DFT results

[HSE06] La3Ru2Sn7 [P2/m], neutral Sn on the Ru site (SnRu), periodic cell with 24 atoms: density of states within about 0.4 eV of the Fermi energy = 0.424 states/eV per atom
[PBEsol] IrCo6Ni [P-6m2]: lattice parameter a = 5.010 Å, c-axis length = 4.022 Å
[HSE06] germanium(IV) nitride (Ge3N4) [I4_1/amd], substitutional B on the Ge site (BGe) (4-fold site), substitution level 1/12: calculated width of the largest electronic gap close to E_F = 3.135 eV, calculated E_gap (HOMO-LUMO) = 0.000 eV
[rev-vdW-DF2] Sr2MgIr3Sb4 [P-4m2], neutral Sb on the Ir site (SbIr) (4-fold site), 30-atom supercell, referenced to the pure elements (remark: doubtful: it includes the strain energy of another functional's geometry): energy of formation = 0.07 eV